Computed values

crystal; case; functional; remark; adlayer thickness from the outermost atom of the uncoated surface to that of the adsorbates, disregarding hydrogen [Å]
clean monoclinic ZrO2(-111); ordered monolayer of the phosphonic acid C6H7O3P (R-PO(OH)2 → RPO3H* + H*, R = phenyl, H* on a surface anion), 4.51 × 10¹⁴ molecules/cm², 2 per cell; rev-vdW-DF2; this kind of calculation missed its lab check; 6.3
bare W(110); ordered monolayer of the sulfonic acid C10H5F17O3S (R-SO3H → RSO3* + ½ H2, R = 1H,1H,2H,2H-perfluorodecyl), 2.36 molecules per nm², 1 per cell; rev-vdW-DF2; this kind of calculation missed its lab check; 11.6
bare α-Al2O3(0001); ordered monolayer of the thiol C11H25NS (R-SH → RS* + H*, R = 11-aminoundecyl, H* on a surface anion), 3.41 molecules per nm², 2 per cell; rev-vdW-DF2; this kind of calculation missed its lab check; 11.6
bare Mo(110) surface; ordered monolayer of the alkyne C20H38 (R-C≡CH → RCC* + ½ H2, R = octadecyl), 4.09 × 10¹⁴ molecules/cm², 2 per cell; rev-vdW-DF2; this kind of calculation missed its lab check; 19.0
bare monoclinic HfO2(-111); ordered monolayer of the thiol C11H24S (R-SH → RS* + H*, R = undecyl, H* on a surface anion), 2.29 molecules per nm², 1 per cell; rev-vdW-DF2; this kind of calculation missed its lab check; 7.1
bare Cu(111); ordered monolayer of the phosphonic acid C12H24F3O3P (R-PO(OH)2 → RPO3H* + ½ H2, R = 12,12,12-trifluorododecyl), 3.04 molecules per nm², 1 per cell; rev-vdW-DF2; this kind of calculation missed its lab check; 12.5
bare TiN(100); ordered monolayer of the phosphonic acid C10H6F17O3P (R-PO(OH)2 → RPO3* + H2, R = 1H,1H,2H,2H-perfluorodecyl), 3.74 molecules per nm², 2 per cell; rev-vdW-DF2; this kind of calculation missed its lab check; 15.6
bare Co(0001); ordered monolayer of the phosphonic acid C12H27O3P (R-PO(OH)2 → RPO3* + H2, R = dodecyl), 3.81 molecules per nm², 1 per cell; rev-vdW-DF2; this kind of calculation missed its lab check; 13.8
clean monoclinic WO3(001); ordered monolayer of the phosphonic acid C18H39O3P (R-PO(OH)2 → RPO3H* + H*, R = octadecyl, H* on a surface anion), 3.69 × 10¹⁴ molecules/cm², 2 per cell; rev-vdW-DF2; "this kind of calculation missed its lab check; protons moved, so the layer isn't quite the equation's product"; 16.7
bare rutile TiO2(110); ordered monolayer of the phosphonic acid C12H27O3P (R-PO(OH)2 → RPO3H* + H*, R = dodecyl, H* on a surface anion), 3.49 molecules per nm², 2 per cell; rev-vdW-DF2; "this kind of calculation missed its lab check; sensitive to the slab's thickness; protons moved, so the layer isn't quite the equation's product"; 11.4
silanol-terminated (101) alpha-cristobalite SiO2 with 4.9 Q³ Si-OH sites per nm²; ordered monolayer of the silanetriol C11H26O4Si (O-H* + R-Si(OH)3 → O-Si(OH)2R* + H2O, R = 11-hydroxyundecyl), 4.9 × 10¹⁴ molecules/cm², 2 per cell; rev-vdW-DF2; "this kind of calculation missed its lab check; the silanes aren't cross-linked"; 15.8
bare Ru(0001); ordered monolayer of the phosphonic acid C8H19O3P (R-PO(OH)2 → RPO3H* + ½ H2, R = octyl), 3.17 molecules per nm², 1 per cell; rev-vdW-DF2; this kind of calculation missed its lab check; 9.4